When neutral oxygen in an interstitial position (Oᵢ) in ordered Sn₀.₂₅Si₀.₂₅Ge₀.₅ in R3m (32 atoms per supercell, pure elements as reference) is calculated with r2SCAN (remark: doubtful: it includes the strain energy of another functional's geometry), the formation energy is -2.6 eV.
When a neutral rhodium vacancy defect (Vac_Rh) in Ru₃Rh in P6̄m2 (simulation box of 36 atoms) is calculated with r2SCAN, the mean outward relaxation of the nearest neighbours around the defect is -0.026 Å and the maximum host-atom displacement is 0.035 Å.
We ran PET-OMat-S (machine-learned potential) on a (1 0 0)-oriented Nb₂AlN₃ surface in C2/m (film thickness 14.0 Å) and found that its specific surface energy is 2.4 J m-2.
We ran TPSS on a (101̄0)-oriented 2H-AlN surface (film thickness 8.1 Å) and found that its CBM depth below vacuum is 2.9 eV. In the lab, AlN (wurtzite, P63mc) shows an electron affinity of 1.9 eV (298 K).
We ran r2SCAN on a sheet of CrPS4 and found that its total magnetic moment per atom is 0.5 Bohr magnetons per atom.
When a neutral In vacancy (next to 1 As and 3 Sb) in CuPt-ordered In2AsSb in R3m (28-atom cell) is calculated with PBEsol, the mean outward relaxation of the nearest neighbours around the defect is -0.564 Å and the maximum host-atom displacement is 0.620 Å.
When the (110) surface of W4Mo3 in I4/mmm (8.9 Å film) is calculated with r2SCAN (remark: doubtful), the D(E) averaged from about 0.2 eV below to about 0.2 eV above EF is 0.767 states/eV per atom.
We ran PBEsol on neutral hydrogen in an interstitial position (Hᵢ) in CsCl-type NiAl (simulation box of 32 atoms) and found that its D(E) averaged from about 0.4 eV below to about 0.4 eV above EF is 0.386 states/eV per atom.
We ran r2SCAN on a (1 1 0)-oriented full-Heusler LiPd₂Ge surface (film thickness 10.6 Å) and found that its D(E) averaged from about 0.2 eV below to about 0.2 eV above EF is 0.423 states/eV per atom.
When the (111) surface of Tl2SnCl6 in Fm-3m (17.8 Å film) is calculated with PBE, the specific surface energy is 0.0 J m-2.
When neutral aluminum on the indium site (Al_In) (site 4 of 4) in ordered In₀.₅Al₀.₅As₀.₂₅Sb₀.₇₅ in Pm (32 atoms per supercell, pure elements as reference) is calculated with PBEsol (remark: doubtful: it includes the strain energy of another functional's geometry), the formation energy is -0.2 eV.
We ran WC on ordered AlTa₀.₅Nb₀.₅O₄ in Cm (remark: doubtful) and found that its electron effective mass m* is 2.73 m_e.